DFT results

CuNi₃(11-20) (space group R-3m, No. 166), d_slab = 4.9 Å
functional: BEEF-vdW
net magnetic moment: 0.45 μB/atom

MoTaW₂ (space group Immm, No. 71)
functional: r2SCAN
lattice constant a: 3.189 Å
lattice constant b: 4.492 Å
lattice constant c: 9.079 Å

Al₂La₃ (space group P4/mbm, No. 127), substitutional Zr on the La site (6-fold site), on 1 of 18 sublattice sites
functional: SCAN+rVV10
remark: doubtful: it includes the strain energy of another functional's geometry
substitution energy: 0.60 eV

ScHf5N6 (space group C2/m), neutral Hf vacancy (site 1 of 3), 36-atom cell, from the pure elements
functional: HSE06
remark: doubtful: it includes the strain energy of another functional's geometry
formation energy: 1.55 eV

B-type scandium(III) oxide, substitutional Pd on the Sc site (site 3 of 3), on 1 of 12 sublattice sites
functional: PBEsol
net spin moment of the cell: 1 μB
largest spin moment on one atom: 0.508 μB

La₂O₆W (space group P2₁/c, No. 14), neutral interstitial H, 36-atom supercell
functional: PBEsol
net spin moment of the cell: 0.991 μB
largest spin moment on one atom: 0.274 μB

AlBi₄PbSr₂ (space group Pmma, No. 51)
functional: r2SCAN
density of states within about 0.4 eV of the Fermi level: 0.456 states/eV per atom

MoTa₂W₂ (space group R-3m, No. 166)
functional: PBEsol
elastic constant C33: 398.6 GPa
elastic constant C44: 112.6 GPa
Poisson's ratio (Hill average): 0.332
longitudinal speed of sound in a polycrystal: 4.886 km/s
transverse speed of sound in a polycrystal: 2.450 km/s
elastic Debye temperature: 323.0 K